{"compound": "Ru2Ni3Al3Si2", "space_group": "Amm2", "method": "r2SCAN meta-GGA", "density of states N(E) averaged over approximately E_F ± 0.2 eV [states/eV per atom]": 0.282}
{"compound": "LaNiAl intermetallic", "space_group": "P-62m, No. 189", "method": "vdW-DF3-opt2", "density of states N(E) averaged over approximately E_F ± 0.2 eV [states/eV per atom]": 0.727}
{"compound": "UAl2", "space_group": "Fd-3m", "system": "+2% uniaxial strain along [001]", "method": "TM", "density of states N(E) averaged over approximately E_F ± 0.2 eV [states/eV per atom]": 1.655, "spin polarization around the Fermi energy [%]": 43.32, "largest atomic spin magnetic moment [μB]": 2.284, "E_strain [meV atom⁻¹]": 4.443, "σ (uniaxial, tension positive) [GPa]": 3.806}
{"compound": "Np", "space_group": "Im-3m, No. 229", "method": "DFT (PBEsol)", "density of states N(E) averaged over approximately E_F ± 0.2 eV [states/eV per atom]": 3.274, "mean Fermi velocity ⟨v_F⟩ [10⁵ m/s]": 2.981}
{"compound": "titanium tantalum germanide TiTa2Ge2", "space_group": "P4/mbm, No. 127", "system": "[001], [100] shear strain component = +6.75%", "method": "rMS-RPBEl", "density of states N(E) averaged over approximately E_F ± 0.2 eV [states/eV per atom]": 0.332}
{"compound": "manganese chromium fluoride MnCrF6", "space_group": "R-3, No. 148", "system": "in the unit cell of CdCrF6", "method": "DFT (PBEsol)", "density of states N(E) averaged over approximately E_F ± 0.2 eV [states/eV per atom]": 0.786, "spin polarization around the Fermi energy [%]": 100, "largest atomic spin magnetic moment [μB]": 3.914}
{"compound": "NbSn2 intermetallic", "space_group": "I4/mmm, No. 139", "method": "DFT (PBEsol)", "density of states N(E) averaged over approximately E_F ± 0.2 eV [states/eV per atom]": 0.382, "mean Fermi velocity ⟨v_F⟩ [10⁵ m/s]": 5.887, "total-energy difference E − E_Fddd [meV atom⁻¹]": 41.48}
{"compound": "SrCu intermetallic", "space_group": "R-3m, No. 166", "system": "+1.5% biaxial strain parallel to (0001)", "method": "DFT (PBEsol)", "density of states N(E) averaged over approximately E_F ± 0.2 eV [states/eV per atom]": 0.569, "mean Fermi velocity ⟨v_F⟩ [10⁵ m/s]": 4.801, "E_strain [meV atom⁻¹]": 2.467, "average of the two in-plane principal stresses (tension taken as positive) [GPa]": 1.013}